Computed values

- orthorhombic HoIrSi in Pnma, no. 62: r²SCAN Vzz(Ir) -14.5 ×10²¹ V/m², EFG asymmetry parameter η at the Ir site 0.94, Ir quadrupolar coupling magnitude 287 MHz, highest ν_NQR(Ir) 163 MHz
- Ag2PtIn in P4/mmm: r²SCAN Vzz(Pt) -9.58 ×10²¹ V/m², EFG asymmetry parameter η at the Pt site 0.00